First-principles data

At the PBEsol level, Mo diffusion along the coincidence interface of Ru(0001) with Ta-terminated WC-type TaN(0001) (near-coincidence 16:13 cell, rotated through 13.9°, TaN layer under 2.2% and 2.2% in-plane strain) (remark: the same calculation in r2SCAN missed its lab check; an idealized interface; metastable, as the host can rebuild around the defect) shows a migration energy of the Mo–vacancy pair on Ru sites along [2-1-10] of 2.86 eV and a migration energy of the Mo–vacancy pair on Ru sites along [01-10] of 2.86 eV.